DFT results

A neutral zinc-on-silver antisite defect (14-fold site) in ScAg8Zn4 [C2/m] (pure-element reservoirs, 26-atom supercell) was studied in WC (remark: doubtful: it includes the strain energy of another functional's geometry), where its defect formation enthalpy ΔHf equals 0.08 eV.

A neutral magnesium self-interstitial in Mg3Y3RhPd2 [P31m] (pure-element reservoirs, 27-atom supercell) was studied in MACE-MPA-0 (machine-learned potential), where its defect formation enthalpy ΔHf equals 2.50 eV.